{"formula": "AgGaTeSe", "sg": "I212121", "case": "at 300 K", "xc": "r²SCAN+rVV10", "3rd-order/2nd-order force ratio in percent for thermal displacements with classical statistics": 23, "percentage contribution of four-phonon processes to the scattering of heat-carrying phonons": 31, "percentage contribution of tunneling to thermal conductivity": 20}